[r²SCAN+rVV10] amorphous HfO₂ with 6.7 OH groups/nm², C atom (bonded to 2 H, C and S) of intact adsorbed EtSH, adsorbed at an areal density of 0.84/nm² (remark: one small patch, and a learned potential made the glass): bond length C-H = 1.09 Å, bond length C-C = 1.52 Å, bond length C-S = 1.83 Å, height above the adsorbate-free surface's top heavy atom = -0.8 Å
[r²SCAN+rVV10] amorphous SiO₂ after drying, with 1.4 free OH/nm² and exposed, strained Si centers, C atom (in C5H7O2; bonded to 3 H and C; C-C 1.49 Å) of reacted acetylacetone (enol) (split into C5H7O2 (on Si) and H (on O)), adsorbed at an areal density of 0.69/nm² (remark: one small patch, and a learned potential made the glass; the surface is metastable, as it has a lower form; other products may be lower): bond length C-H = 1.09 Å, height above the adsorbate-free surface's top heavy atom = -0.3 Å
[r²SCAN+rVV10] Si(100)-(2×1), with one OH and one H on each dimer, and every OH on the same side of the row, C atom (in C7H6O; bonded to H, O and C, and to Si of the surface) of reacted benzaldehyde (inserted into a surface Si-Si bond), coverage 0.85 per nm² (remark: other products may be lower): bond length C-H = 1.10 Å, bond length C-O = 1.42 Å, bond length C-C = 1.50 Å, bond length C-Si (to the surface) = 1.94 Å, height above the adsorbate-free surface's top heavy atom = 0.0 Å
[r²SCAN+rVV10] bare RuAl(110), C atom (in C4H11NSi; bonded to 3 H and C; C-C 1.52 Å) of reacted SiH3(NEt2) (split into C4H11NSi (on Al and Ru) and 2 × H (on Ru)), coverage 1.00 per nm² (remark: other products may be lower): bond length C-H = 1.09 Å, height above the adsorbate-free surface's top heavy atom = 4.5 Å
[r²SCAN+rVV10] hydroxylated α-Al2O3(0001), with 15.3 bridging OH per nm², C atom (in a molecule with no bond to the surface; bonded to H and 2 C; one of 5 alike) of intact adsorbed aniline, coverage 0.73 per nm²: bond length C-H = 1.08 Å, shortest bond length C-C = 1.39 Å, longest bond length C-C = 1.40 Å, height above the adsorbate-free surface's top heavy atom = 3.1 Å
[r²SCAN+rVV10] Ru(0001)-(1×1)-H with H in all fcc hollows, C atom (in C6H19N2Si, which has no bond to the surface; bonded to 3 H and N; C-N 1.49 Å; one of 3 alike) of reacted SiMe2(NMe2)2 (turned into C6H19N2Si (with H from the slab, with no bond to the surface)), adsorbed at an areal density of 0.99/nm² (remark: other products may be lower): bond length C-H = 1.09 Å, height above the adsorbate-free surface's top heavy atom = 3.6 Å
[r²SCAN+rVV10] bare Ir(111), C atom (bonded to H and 2 C, and to Ir of the surface) of intact adsorbed (1,3-cyclohexadiene)(methylcyclopentadienyl)iridium, coverage 0.98 per nm² (remark: partly dissociated, with a bond stretched by over 18%): bond length C-H = 1.09 Å, shortest bond length C-C = 1.49 Å, longest bond length C-C = 1.50 Å, bond length C-Ir (to the surface) = 2.10 Å, height above the adsorbate-free surface's top heavy atom = 2.1 Å
[DFT-PBEsol] diamond-cubic germanium (Fd-3m, cubic), H–C complex (Hᵢ–C_{Ge}), C_3v configuration in the -1 charge state, lattice constants fixed at measured values: bond length C-H (at the defect, 64-site cell, one k-point) = 1.124 Å
[r²SCAN+rVV10] adsorbate-free cubic-phase TaN(100) with structural distortion, C atom (in C3H10NSi; bonded to 3 H and Si; one of 2 alike) of reacted SiMe3(NHSiMe3) (split into C3H10NSi (on Ta) and C3H9Si (on Ta)), adsorbed at an areal density of 0.65/nm² (remark: the thin slab distorts; the surface is metastable, as it has a lower form; other products may be lower): bond length C-H = 1.09 Å, bond length C-Si = 1.87 Å, height above the adsorbate-free surface's top heavy atom = 4.3 Å
[r²SCAN+rVV10] pristine (0001) facet of β-phase Si₃N₄, C atom (in C2H5; bonded to 3 H and C) of reacted ZnEt2 (split into C2H5Zn (on N and Si) and C2H5 (on Si)), adsorbed at an areal density of 0.67/nm² (remark: the surface is metastable, as it has a lower form; other products may be lower): bond length C-H = 1.09 Å, bond length C-C = 1.53 Å, height above the adsorbate-free surface's top heavy atom = 2.1 Å
[r²SCAN+rVV10] 4H-SiC(0001) surface with one OH bonded to each topmost Si atom, C atom (in C5H9N2, which has no bond to the surface; bonded to H and 2 N) of reacted 1,3-dimethylimidazol-2-ylidene (turned into C5H9N2 (with H from the slab, with no bond to the surface)), adsorbed at an areal density of 1.02/nm² (remark: an idealized termination; other products may be lower): bond length C-H = 1.12 Å, bond length C-N = 1.34 Å, height above the adsorbate-free surface's top heavy atom = 2.3 Å
[r²SCAN+rVV10] bare Rh(111), C atom (in C2H6N; bonded to 3 H and N; one of 2 alike) of reacted Sn(NMe2)4 (split into C6H18N3Sn (on Rh) and C2H6N (on Rh)), coverage 1.01 per nm² (remark: other products may be lower): bond length C-H = 1.10 Å, bond length C-N = 1.46 Å, height above the adsorbate-free surface's top heavy atom = 2.7 Å
[r²SCAN+rVV10] TiN(111), with a full layer of O in the places of the next N, and H on one O in three, C atom (bonded to 3 H and Al; one of 3 alike) of intact adsorbed AlMe3, coverage 1.08 per nm² (remark: an idealized termination): bond length C-H = 1.10 Å, bond length C-Al = 1.99 Å, height above the adsorbate-free surface's top heavy atom = 2.6 Å
[r²SCAN+rVV10] surface-hydroxylated m-ZrO₂(-111) (4.5 OH_br/nm²), C atom (in C11H24HfN3; bonded to H, 2 C and Hf; one of 5 alike) of reacted HfCp(NMe2)3 (turned into C11H24HfN3 (with H from the slab, on O)), adsorbed at an areal density of 0.75/nm² (remark: other products may be lower): bond length C-H = 1.08 Å, shortest bond length C-C = 1.41 Å, longest bond length C-C = 1.42 Å, bond length C-Hf = 2.53 Å, height above the adsorbate-free surface's top heavy atom = 5.2 Å